DFT results

According to PBEsol+DMFT, MgLi2TiSe4 (I-4) has a largest screened d-shell local moment in the paramagnetic phase of 0.040 μ_B and a maximum equal-time d-shell moment of 1.467 μ_B. According to PBEsol+DMFT, YCuMnGe2 (I-4m2) (+1.5% uniaxial strain along [110], other dimensions held) has a largest screened d-shell local moment in the paramagnetic phase of 3.151 μ_B and a maximum equal-time d-shell moment of 3.373 μ_B. At the PBEsol+DMFT level, 3R-NbS2 (R3m) shows a largest screened d-shell local moment in the paramagnetic phase of 0.252 μ_B, a maximum equal-time d-shell moment of 1.690 μ_B and a quasiparticle mass renormalisation of 1.176. At the PBEsol+DMFT level, Y3IrNi2Al3 (P-62m, no. 189) (lattice fixed to that of Y3IrPd2Al3) shows a largest screened d-shell local moment in the paramagnetic phase of 0.050 μ_B, a maximum equal-time d-shell moment of 1.002 μ_B and a quasiparticle mass renormalisation of 1.063. According to PBEsol+DMFT, PdGa7 (Fm-3m, no. 225) has a largest screened d-shell local moment in the paramagnetic phase of 0.017 μ_B, a maximum equal-time d-shell moment of 0.729 μ_B and a quasiparticle mass renormalisation of 1.004. According to PBEsol+DMFT, Lu2Mn3NiGe4 (C222, no. 21) has a largest screened d-shell local moment in the paramagnetic phase of 2.277 μ_B and a maximum equal-time d-shell moment of 2.794 μ_B. At the PBEsol+DMFT level, NbN2F4 (P-1) shows a largest screened d-shell local moment in the paramagnetic phase of 0.974 μ_B and a maximum equal-time d-shell moment of 1.369 μ_B. At the PBEsol+DMFT level, LiRhF6 (R-3) shows a largest screened d-shell local moment in the paramagnetic phase of 1.671 μ_B and a maximum equal-time d-shell moment of 2.032 μ_B. According to PBEsol+DMFT, BaCo2F6 (P-31m) (+1.6% uniaxial strain along [11-20]) has a largest screened d-shell local moment in the paramagnetic phase of 2.933 μ_B and a maximum equal-time d-shell moment of 2.944 μ_B. At the PBEsol+DMFT level, Mn3Sn (Fm-3m, no. 225) (remark: not the ground state) shows a largest screened d-shell local moment in the paramagnetic phase of 3.688 μ_B and a maximum equal-time d-shell moment of 3.813 μ_B. At the PBEsol+DMFT level, NbCoSi2 (P4/nmm, no. 129) shows a largest screened d-shell local moment in the paramagnetic phase of 0.110 μ_B, a maximum equal-time d-shell moment of 1.720 μ_B and a quasiparticle mass renormalisation of 1.220. At the PBEsol+DMFT level, L12 Fe3Ge (uniaxial strain ∥ [111]: -2%) shows a largest screened d-shell local moment in the paramagnetic phase of 1.711 μ_B, a maximum equal-time d-shell moment of 2.288 μ_B and a quasiparticle mass renormalisation of 4.583. At the PBEsol+DMFT level, titanium(II) selenide (P-6m2, no. 187) shows a largest screened d-shell local moment in the paramagnetic phase of 0.062 μ_B, a maximum equal-time d-shell moment of 1.619 μ_B and a quasiparticle mass renormalisation of 1.232. According to PBEsol+DMFT, ZrCrAu8 (P4/m, no. 83) has a largest screened d-shell local moment in the paramagnetic phase of 4.334 μ_B and a maximum equal-time d-shell moment of 4.420 μ_B. At the PBEsol+DMFT level, Co7Cu (Fm-3m) shows a largest screened d-shell local moment in the paramagnetic phase of 0.906 μ_B, a maximum equal-time d-shell moment of 1.642 μ_B and a quasiparticle mass renormalisation of 2.622. At the PBEsol+DMFT level, Ti6PtAl (Pm-3, no. 200) shows a largest screened d-shell local moment in the paramagnetic phase of 0.247 μ_B, a maximum equal-time d-shell moment of 1.662 μ_B and a quasiparticle mass renormalisation of 1.240. According to PBEsol+DMFT, Ti2SSeTe2 (P3m1, no. 156) has a largest screened d-shell local moment in the paramagnetic phase of 0.101 μ_B, a maximum equal-time d-shell moment of 1.514 μ_B and a quasiparticle mass renormalisation of 1.155. At the PBEsol+DMFT level, VTaCN (P-6m2, no. 187) shows a largest screened d-shell local moment in the paramagnetic phase of 0.245 μ_B, a maximum equal-time d-shell moment of 1.797 μ_B and a quasiparticle mass renormalisation of 1.220. According to PBEsol+DMFT, ZrNbAs (I4/mmm) (-1.6% biaxial strain in the (001) plane) has a largest screened d-shell local moment in the paramagnetic phase of 0.038 μ_B, a maximum equal-time d-shell moment of 1.687 μ_B and a quasiparticle mass renormalisation of 1.038. At the PBEsol+DMFT level, Nb4ZnGaC2 (P-6m2, no. 187) shows a largest screened d-shell local moment in the paramagnetic phase of 0.085 μ_B, a maximum equal-time d-shell moment of 1.706 μ_B and a quasiparticle mass renormalisation of 1.081. According to PBEsol+DMFT, CuBi2MnO6 (C2/m) (remark: not the ground state) has a largest screened d-shell local moment in the paramagnetic phase of 2.952 μ_B and a maximum equal-time d-shell moment of 3.149 μ_B. According to PBEsol+DMFT, NbPtIn (F-43m, no. 216) has a largest screened d-shell local moment in the paramagnetic phase of 0.000 μ_B and a maximum equal-time d-shell moment of 1.756 μ_B. At the PBEsol+DMFT level, TaNb2Se6H3 (Cm, no. 8) shows a largest screened d-shell local moment in the paramagnetic phase of 0.001 μ_B and a maximum equal-time d-shell moment of 1.664 μ_B. At the PBEsol+DMFT level, MnGa (P2_13, no. 198) (external pressure of 15 GPa) shows a largest screened d-shell local moment in the paramagnetic phase of 2.233 μ_B and a maximum equal-time d-shell moment of 2.808 μ_B. At the PBEsol+DMFT level, IrCo3Si4 (R3) shows a largest screened d-shell local moment in the paramagnetic phase of 0.078 μ_B, a maximum equal-time d-shell moment of 1.323 μ_B and a quasiparticle mass renormalisation of 1.266. At the PBEsol+DMFT level, IrRhZnGa (F-43m) shows a largest screened d-shell local moment in the paramagnetic phase of 0.042 μ_B, a maximum equal-time d-shell moment of 1.129 μ_B and a quasiparticle mass renormalisation of 1.050. According to PBEsol+DMFT, VRh (Pm-3m, no. 221) has a largest screened d-shell local moment in the paramagnetic phase of 1.153 μ_B, a maximum equal-time d-shell moment of 2.159 μ_B and a quasiparticle mass renormalisation of 1.909. At the PBEsol+DMFT level, Sr2Ni3 (P-3m1, no. 164) shows a largest screened d-shell local moment in the paramagnetic phase of 0.178 μ_B, a maximum equal-time d-shell moment of 0.981 μ_B and a quasiparticle mass renormalisation of 1.642. At the PBEsol+DMFT level, TiAl2 (P2_1/m, no. 11) shows a largest screened d-shell local moment in the paramagnetic phase of 0.232 μ_B, a maximum equal-time d-shell moment of 1.667 μ_B and a quasiparticle mass renormalisation of 1.171. At the PBEsol+DMFT level, LaNiO3 (Imma, no. 74) shows a largest screened d-shell local moment in the paramagnetic phase of 0.530 μ_B, a maximum equal-time d-shell moment of 1.341 μ_B and a quasiparticle mass renormalisation of 2.601. According to PBEsol+DMFT, Fe2As2O7 (C2/m, no. 12) (lattice fixed to that of Fe2P2O7) has a largest screened d-shell local moment in the paramagnetic phase of 3.829 μ_B and a maximum equal-time d-shell moment of 3.854 μ_B. At the PBEsol+DMFT level, LaCr2SiGeC (P4mm, no. 99) shows a largest screened d-shell local moment in the paramagnetic phase of 0.987 μ_B, a maximum equal-time d-shell moment of 2.162 μ_B and a quasiparticle mass renormalisation of 2.044.